DFT results

MoSi2(110)/wz-AlN(0001)/MoSi2(110) stack in short circuit, 8 cation planes thick, tetragonal MoSi2 strained to fit the film, abrupt single-domain model, polarized from bottom to top, with one N moved from the film's outermost layer into the electrode at the top interface, one per 75 Å², neutral cell by r2SCAN+rVV10 (remark: not checked against measurements; an electrode reconstructed) => post-relaxation distance from the vacant lattice site to the closest N 2.92 Å, post-relaxation distance from the vacant lattice site to the closest Mo 2.68 Å, post-relaxation distance from the vacant lattice site to the closest Al 1.90 Å, distance from the moved N to the nearest Si (after relaxation) 1.78 Å, distance from the moved N to the nearest Mo (after relaxation) 2.06 Å
tantalum replacing aluminum at a Σ5 (310)[001] symmetrical tilt boundary in CsCl-structured NiAl, 3.86 solute atoms/nm² by PBEsol + Landauer transport (remark: the same calculation in r2SCAN missed its lab check on pure metals' clean boundaries; the solute changed the boundary's structure; may not be converged) => change in specific resistance relative to the clean grain boundary 0.287 fΩ m², Sharvin-corrected specific resistance 0.843 fΩ m², average electron reflection coefficient 45.9 %, ballistic Landauer conductance per unit area 0.5446 ×10¹⁵ S/m²
the gas-phase reaction Ru(dmap)3 + H2O → Ru(OH)(dmap)2 + Hdmap, dmap: 1-dimethylamino-2-propoxo by PBE0-D3(BJ) => imaginary frequency of the transition state (absolute value) 724 1/cm, RTS(O-H) for bond breaking 1.283 Å, RTS(Ru-O) for bond breaking 2.130 Å, length of the incipient O-H bond at the first-order saddle point 1.153 Å, length of the incipient Ru-O bond at the first-order saddle point 2.142 Å
clean amorphous InGaZnO4, O atom (bonded to O, In and Zn of the surface) of adsorbed atomic O, at a coverage of 0.86/nm² by PBEsol ΔSCF on r2SCAN+rVV10 geometries (remark: its lab check passed, but had no case like this; one small patch, and a learned potential made the glass; a bond of the surface opens; less sure, as electrons probably drifted into a level that the hole pulls down) => EB(O 1s) (adsorbate-free surface E_vac = 0, calibrated to one experimental line) 538.04 eV, XPS chemical shift of O 1s from the substrate component 1.95 eV
hydroxyl-terminated α-Al2O3(0001), 15.3 bridging OH per nm², reaction O-MoF5* + H2O → O-MoF4(OH)* + HF (co-reactant's ligand exchange; following O-H* + MoF6 → O-MoF5* + HF; the grafted Mo is bonded to one O of the surface), 1.37 nm² supercell by r2SCAN+rVV10 (remark: not checked against measurements; other bonds change too) => E_rxn (separated products vs. separated reactants) -0.46 eV, energy required to desorb the gaseous product 0.20 eV
Cl substituting for Ru at the coincidence interface of RuAl(110) with N-terminated TiN(111), one impurity atom per 1.64 nm², near-coincidence match of 13:21 surface cells, in-plane rotation 11.3°, misfit accommodated by straining TiN 1.7% and -1.2% by DFT-PBEsol (remark: not checked against measurements; an idealized interface, with no sites tried inside the TiN) => minimum segregation energy over all sites, relative to a substitutional site in bulk RuAl (negative if bound) -1.95 eV
wurtzite BeO (P63mc), F interstitial, charge state -1 by DFT-HSE06 => smallest eigenvalue of the on-site force-constant matrix of F 21.5 eV/Å², on-site IFC of F (intermediate axis) 28.8 eV/Å², largest eigenvalue of the on-site force-constant matrix of F 28.8 eV/Å²
amorphous multicomponent oxide with In, Ga and Zn cations in a mole ratio of 1:4:1, Ga atom (bonded to 4 O; 2.39 Å from the defect) at interstitial H (charge -1; as a hydroxyl; nearest metals Ga at 2.4 Å, Zn at 2.5 Å, Zn at 2.5 Å, Ga at 2.8 Å and In at 3.0 Å) by LAK on r2SCAN geometries (remark: such values missed their lab check; a learned potential made the glass; it may ionize in a larger cell; metals trap two of the electrons, and in HSE06 such forms are almost never as stable as charge +1) => ⁷¹Ga quadrupole coupling constant (C_Q) 12.2 MHz